DFT results

ordered Hf0.5Zr0.5O2 (Pc), pair made of an Y atom occupying a Hf lattice site and a Sc atom occupying a Hf lattice site (Y_{Hf}–Sc_{Hf}), polar orthorhombic phase, Hf and Zr in alternate (001) planes, charge 0, atom: Y with 7 O at 2.16 to 2.35 Å, part of the defect
functional: HSE06 ΔSCF on r2SCAN geometries
remark: such values missed their lab check, which had only other elements
Y 3d binding energy minus that of yttrium substituting for hafnium in charge state -1: -0.05 eV